formula; case; method; remark; result
hydroxylated anatase TiO₂(001) at a terminal OH coverage of 4.7 nm⁻²; "C atom (bonded to H, N and C; one of 2 alike) of intact adsorbed pyridine, θ = 0.78 nm⁻²"; r2SCAN+rVV10; the real surface's full reconstruction is left out; "bond length C-H 1.08 Å; bond length C-N 1.34 Å; bond length C-C 1.38 Å; height above the adsorbate-free surface's top heavy atom 1.3 Å"
α-cristobalite SiO₂ (101) with silanol number αOH = 4.9 nm⁻² (single silanols); "C atom (in C4H12NO3Si; bonded to 3 H and C; C-C 1.52 Å) of the adsorbed product of the step O-SiH2(NEt2)* + O3 → O-SiH2(NEtCHMe-OOOH)* (earlier: SiH2(NEt2)2 binds at O-H and loses NEt2 as HNEt2), θ = 0.61 nm⁻²"; r2SCAN+rVV10; the product may have lower forms; "bond length C-H 1.09 Å; height above the adsorbate-free surface's top heavy atom 1.6 Å"